DFT results

| Crystal | Space group | Functional | Result |
|---|---|---|---|
| trigonal PdAgSn$_2$ intermetallic | P$\bar{3}$m1 | r2SCAN meta-GGA | per-atom electron population of the occupied Pd(4d) states 9.3; Pd 4d-band center vs. E$_F$ (occupied states) -3.57 eV; per-atom electron population of the occupied Ag(4d) states 9.8; Ag 4d-band center vs. E$_F$ (occupied states) -5.24 eV; per-atom electron population of the occupied Sn(5s) states 1.6; Sn 5s-band center vs. E$_F$ (occupied states) -7.23 eV |
| triclinic ordered Hf$_{0.5}$Ti$_{0.5}$Nb$_2$ | P$\bar{1}$ | r2SCAN meta-GGA | per-atom electron population of the occupied Hf(5d) states 3.0; Hf 5d-band center vs. E$_F$ (occupied states) -1.66 eV; per-atom electron population of the occupied Ti(3d) states 2.7; Ti 3d-band center vs. E$_F$ (occupied states) -1.19 eV; per-atom electron population of the occupied Nb(4d) states 4.4; Nb 4d-band center vs. E$_F$ (occupied states) -1.64 eV |
| tetragonal Cl$_{12}$PdRb$_4$Sb | P4/mmm | r2SCAN+rVV10 | per-atom electron population of the occupied Rb(4p) states 6.0; Rb 4p-band center vs. E$_F$ (occupied states) -10.15 eV; per-atom electron population of the occupied Pd(4d) states 8.3; Pd 4d-band center vs. E$_F$ (occupied states) -4.72 eV; per-atom electron population of the occupied Sb(5s) states 1.6; Sb 5s-band center vs. E$_F$ (occupied states) -9.70 eV |
| NaTlN | C2/m | r2SCAN meta-GGA | per-atom electron population of the occupied Tl(6s) states 1.5; Tl 6s-band center vs. E$_F$ (occupied states) -5.90 eV; per-atom electron population of the occupied Tl(6p) states 1.8; Tl 6p-band center vs. E$_F$ (occupied states) -2.42 eV; per-atom electron population of the occupied N(2p) states 3.5; N 2p-band center vs. E$_F$ (occupied states) -7.57 eV |